With DFT (LDA), we obtain for Hf2CuGe (P4/mmm) a ΔHf of -0.37 eV atom⁻¹. With PBEsol0, we obtain for Y₄Se₃O₄ (Amm2, no. 38) (at the lattice parameters of La₄Se₃O₄) (remark: doubtful: the k-mesh, or the interpolation on it, may be too coarse) a theoretical lowest direct band-gap energy E_dir of 2.750 eV. When MgTiO3 (R-3) is measured, the static permittivity is 16 (microwave circulator material). Calculations on lithium niobate-type MgTiO₃ with DFT-PBEsol yield a static k value of 23.6. Calculations on YBiO2Se (Cmcm) with DFT-PBEsol yield an electron effective mass of 0.55 m0. Calculations on InGa5Sb3As3 (P3m1) with DFT-PBEsol (remark: without LO-TO splitting) yield a top zone-centre optical mode of 249 cm⁻¹. With PET-OMat-S (machine-learned potential), we obtain for Co3RuGeSi3 (R3) (remark: without LO-TO splitting) a top zone-centre optical mode of 403 cm⁻¹. With DFT (LDA), we obtain for TaNb3Se2 (P4mm) a V/N of 18.3 A^3/atom. With DFT-r2SCAN, we obtain for Ti₂Pd₃Ag (P4mm, no. 99) a ΔHf of -0.52 eV atom⁻¹.